First-principles data

According to rev-vdW-DF2, the reaction CCHCHCCHC* → CHCCHCHC* + C* on Rh(111) (remark: not checked against measurements) has a surface reaction energy ΔE, each adsorbate in its own cell of 0.24 eV.
According to HSE06 + transition-state theory with r2SCAN prefactors, H at an interstitial site in amorphous In-Ga-Zn oxide (In:Ga:Zn = 3:2:1 at. ratio) (S4 (174-atom structural model)) (remark: a learned potential made the glass; the activation energy is too high, to judge by measurements) has a log10 D (cm²/s) at 100 °C, q = +1 of -17.6, a log10 D (cm²/s) at 200 °C, q = +1 of -14.3, a log10 D (cm²/s) at 300 °C, q = +1 of -12.2 and a log10 D (cm²/s) at 400 °C, q = +1 of -10.7.
According to r2SCAN+rVV10//rev-vdW-DF2, the reaction Ti(N(CH3)2)2Cl* → Ti(N(CH3)2)2* + Cl* on Al-terminated γ-TiAl(110) (remark: the same calculation in rev-vdW-DF2 missed its lab check; the energy of spin polarization is rev-vdW-DF2's; the slab's lower magnetic state isn't used) has an activation energy from the adsorbed reactant of 0.65 eV.
At the r2SCAN+rVV10 level, initially bare Si(100), with buckled dimers (p(2×2)), after adsorbing 5.1 HF per nm² (1.18 nm² cell) (remark: a rebuilt layer, which a real surface needn't reach; from a provisional projection) shows a mean H-Si ICOHP for added H bonded to 1 Si of -6.13 eV and a mean H-Si bond order (ICOBI) for added H bonded to 1 Si of 0.94.
At the B2GP-PLYP-D3(BJ)//ωB97X-D3(BJ) level, gaseous CHF2O (name: difluoromethoxy radical) (remark: not checked against measurements) shows a first vertical ionization energy of 13.32 eV, an IE_ad (rearranged cation structure) of 7.35 eV, an EA_v of 3.12 eV and an anion vertical electron detachment energy (VEDE) of 4.48 eV.
At the r2SCAN+rVV10 level, trifluoroacetylacetone (enol) adsorbed on Ru(0001), with a full layer of H in fcc hollows (undissociated, 0.99 molecules/nm²) shows a distortion energy of the surface on adsorption of 0.00 eV, a molecular deformation energy on adsorption of 0.01 eV, an adsorbate-surface interaction energy relative to the deformed fragments of -0.67 eV and a nonlocal dispersion component of E_ads of -0.52 eV.
According to HSE06 on r2SCAN geometries, an In atom (bonded to 5 O at 2.06 to 2.21 Å) in a-InGaO (In:Ga = 3:1) (sample 1, generated by quenching, no defect introduced) (remark: such values missed their lab check, which had only other elements; a learned potential made the glass) has a ¹¹⁵In quadrupole coupling C_Q (eQV_zz/h) of -235 MHz.
At the optB88-vdW//r2SCAN+rVV10 level, the reaction [C4H9O3P]H* + RuCp2 → [C4H9O3P]Ru(C5H5)* + CpH (RuCp2 = bis(cyclopentadienyl)ruthenium) at a full inhibitor layer of butylphosphonic acid (bound by BuPO3H2 + OH* → PC4H10O3* + H2O; 3.4 per nm²), less one molecule per cell, on OH-terminated amorphous SiO₂ (4.1 OH nm⁻²) (surface cell area 1.45 nm²) (remark: not checked against measurements; one patch of a glass that a learned potential made; the slab has a lower form) shows a TS energy relative to separated reactants of 0.80 eV, an ETS − EIS, with the adsorbed state as initial state (IS) of 2.07 eV, an E(adsorbed products) − E(separated reactants) of -0.42 eV and an E(separated products) − E(separated reactants) of 1.37 eV.
At the HSE06 on r2SCAN+rVV10 geometries level, wurtzite GaN with 16.7% Gd on the cation sublattice (zero stress, single Ga₄₀Gd₈N₄₈ SQS, lowest-energy unconstrained switching path found, 48 f.u. reversed) (remark: 4f levels left out) shows a calculated Eg (at the transition state) of 2.79 eV.
According to r2SCAN + a Boltzmann size-effect model, TiB in Pnma ((011) top surface, current along [01-1], single crystal with fully diffuse surfaces) (remark: not checked against measurements; its bulk resistivity comes from a calculation that missed its lab check) has a resistivity at 295 K for a film thickness of 5 nm of 32.0 micro-ohm cm, a resistivity at 295 K for a film thickness of 10 nm of 25.1 micro-ohm cm and a resistivity at 295 K for a film thickness of 20 nm of 21.5 micro-ohm cm.
At the DFT-r2SCAN level, a Σ19 symmetric tilt boundary with boundary plane (116) and tilt axis [11̄0] in CsCl-type RuAl (remark: not checked against measurements; may not be converged) shows a work of separation per unit area of 3.75 J/m^2.
According to r2SCAN+rVV10, an inhibitor layer of ethanethiol (bound by EtSH + OH* → C2H5S* + H2O) on amorphous Al2O3 with 7.2 OH per nm² (1.11 nm² cell, 0.9 molecules per nm²) (remark: one patch of a glass that a learned potential made; the slab has a lower form) has a slab HOMO energy vs. vacuum of -5.32 eV and a slab CBM vs. vacuum of -2.24 eV.
At the r2SCAN+rVV10 level, the reaction Ge2H6(g) → Ge2H5* + H* (dissociative adsorption; Ge2H5 goes to the Ge atom and H to the Si atom) at the two atoms of one dimer (bare Si and bare Ge) on otherwise H-saturated Si(001)(2×1) (2.36 nm² supercell) shows a TS distance between the two Ge atoms that become bonded of 2.99 Å, a transition-state interatomic distance of the H–Si bond made in the reaction of 1.58 Å, a TS bond length of the Ge–H bond that is cleaved of 1.88 Å and a lower bound on the imaginary frequency of the transition state of 143 cm⁻¹.
According to RPBE//rev-vdW-DF2, a self-adatom on Ir(111) precovered with 5.8 I atoms nm⁻² (supercell area of 1.03 nm²) (remark: the same calculation in rev-vdW-DF2 missed its lab check on clean surfaces) has a ΔEf (reference: Ir(s)) of 0.68 eV and a change in adsorption energy relative to the clean surface (positive = weaker binding) of -1.04 eV.
According to r2SCAN with HSE06 band edges, the Znᵢ defect in ScAl₇N₈ in No. 8 (atomically ordered alloy) (remark: a lower state may be missing) has a maximum stable charge state of 2 e.
At the scalar-relativistic r2SCAN level, the Si–Ga pair (neutral atoms, isolated) (positive sign corresponds to δ+ on Ga, lowest electronic state obtained) shows an electric dipole moment μ(r = 0.5 Å) of 0.54 D, an electric dipole moment μ(r = 0.6 Å) of 1.76 D, an electric dipole moment μ(r = 0.7 Å) of 0.55 D, an electric dipole moment μ(r = 0.8 Å) of 0.37 D, an electric dipole moment μ(r = 0.9 Å) of 0.27 D and an electric dipole moment μ(r = 1 Å) of 0.06 D.
At the HISS + transition-state theory with a kT/h prefactor level, oxygen vacancy near the a-HfO₂/a-InGaZn₄O₇ interface (6.7 Å into the amorphous InGaZn4O7 from interface 1, total charge +2, reaction: H in the O vacancy + H on a nearby anion → the vacancy + H2) (remark: one path at one site in one model; not checked against measurements) shows a log10(k_reverse [s⁻¹]) at 125 °C, incl. ZPE of 6.9 and a log10(k_reverse [s⁻¹]) at 400 °C, incl. ZPE of 9.6.
According to ωB97X-D3(BJ), gaseous ZnF(acac) (name: (acetylacetonato)fluorozinc) has a ZPE of 3.141 eV.
According to r2SCAN-D4//ωB97X-D3(BJ), gaseous Ta(CF3)Cl4 (name: tetrachloro(trifluoromethyl)tantalum) (remark: not checked against measurements) has a first vertical ionization energy of 10.46 eV, an adiabatic ionization energy of 8.87 eV, an EA_v of 2.07 eV, an adiabatic electron affinity of 2.51 eV and an anion vertical electron detachment energy (VEDE) of 2.96 eV.
At the transition-state theory on ωB97M-V//r2SCAN+rVV10 level, the reaction C3H7Cl2Si* + H* → C3H8 + Cl2Si* at a full inhibitor layer of trichloro(propyl)silane (bound by Si(nPr)Cl3 + H* → SiC3H7Cl2* + HCl; 2.5 per nm²) on amorphous HfO2 with 6.7 OH per nm² (1.19 nm² cell) (remark: r2SCAN+rVV10 missed its lab check on layers' densities and losses; a lower path may exist; one patch of a glass that a learned potential made; with estimated vibrations) shows a log10 of the forward rate constant in s⁻¹ at 250 °C of -10.9.
According to DFT-PBEsol, wurtzite GaN co-doped with Ca (4.17% of cation sites) and Nb (2.08% of cation sites) (stress-free, one Ga₄₅Ca₂NbN₄₈ SQS, homogeneous ferroelectric reversal along the path through the layered-hexagonal nonpolar reference) (remark: not checked against measurements) has a ferroelectric switching energy barrier of 401.1 meV per formula unit, an energy of the switched state referenced to the as-built state, dopants staying on the same sites of 0.7 meV per formula unit and a half the switched polarization along c of 130.6 μC/cm².
According to PBEsol on HSE06 geometries, Hf on In's site next to interstitial O in InGaZnO4 in P2/m (Ga and Zn ordered in rows, charge 0, spin 1/2, on the In site with 6 O at a mean 2.19 Å, about Cs symmetry, nucleus: Zn with 6 O at 2.02 to 2.26 Å, 2.07 Å from the atom with the most spin) (remark: this charge is never the stable one) has a CQ(⁶⁷Zn) of 14.6 MHz and a spin-up minus spin-down electron count in the atom's Voronoi cell of 0.004 electrons.
According to HISS, H at an interstitial site in amorphous In-Ga-Zn oxide (In:Ga:Zn = 1:3:6 at. ratio) (site average) (remark: a learned potential made the glass; not checked against measurements; some of its traps are shallow in r2SCAN, and may ionise in a larger cell) has a (+/−) level's depth below the conduction band minimum of -0.12 eV and an E_CBM − ε(+1/-1), with any energy-lowering hop made in each charge state of -0.12 eV.
According to DFT-HSE06, a regular O atom near the interface of amorphous SiO2 on amorphous InGaZnO4 (model 2) (0.4 Å into the amorphous SiO2 from interface 1, total charge +1, reaction: O-H → H on another O, sought towards the channel's middle) (remark: one path at one site in one model; not checked against measurements) has a barrier for the forward reaction of 0.21 eV, a backward barrier of 0.23 eV and a ΔE = E_final − E_initial of -0.02 eV.